DFT results

crystal & symmetry & method & result \\
\hline
Cu3TaSe2S2 & Cmm2, #35 & r2SCAN & mean distance from Se to its 4 nearest neighbours 2.466 Å \\
Ge2Sb2Se5 & Cm, #8 & LDA & mean distance from Se to its 4 nearest neighbours 2.779 Å \\
Mg2Hg2Se3S & Fmm2, #42 & PBEsol & mean distance from Se to its 4 nearest neighbours 2.612 Å \\
Ag2In2Te3Se & Fmm2 & PBEsol & mean distance from Se to its 4 nearest neighbours 2.624 Å \\
Cd3ZnSe3S & Pm, #6 & PBE & mean distance from Se to its 4 nearest neighbours 2.629 Å; mean distance from S to its 4 nearest neighbours 2.530 Å \\
Ge2Sb2SeS4 & Cm & LDA & mean distance from Se to its 4 nearest neighbours 2.719 Å; mean distance from S to its 4 nearest neighbours 2.676 Å \\
Cd2Zn2TeSe3 & Fmm2, #42 & PBE & mean distance from Se to its 4 nearest neighbours 2.600 Å \\
In2S2Se & C2 & PBE & mean distance from Se to its 4 nearest neighbours 2.764 Å \\
Cd4Se2STe & Pm & PBEsol & mean distance from Se to its 4 nearest neighbours 2.636 Å; mean distance from S to its 4 nearest neighbours 2.547 Å \\
Pd2SeO & Fmmm, #69 & PBEsol & mean distance from Se to its 4 nearest neighbours 2.334 Å \\
Li4SeSO8 & P-1, #2 & r2SCAN & mean distance from Se to its 4 nearest neighbours 1.641 Å \\
Mg3ZnSeS3 & Cm, #8 & r2SCAN & mean distance from Se to its 4 nearest neighbours 2.513 Å; mean distance from S to its 4 nearest neighbours 2.431 Å \\
ordered PdTe0.5Se1.5 & P21, #4 & PBEsol & mean distance from Se to its 4 nearest neighbours 2.586 Å; mean distance from Te to its 4 nearest neighbours 2.656 Å \\
TiSn3S4Se4 & C2/m, #12 & r2SCAN & mean distance from Se to its 4 nearest neighbours 2.898 Å \\
Na2H6SeSO10 & P1, #1 & r2SCAN & mean distance from Se to its 4 nearest neighbours 1.655 Å \\
HgZn3TeSe3 & Cm & r2SCAN & mean distance from Se to its 4 nearest neighbours 2.536 Å; mean distance from Te to its 4 nearest neighbours 2.643 Å \\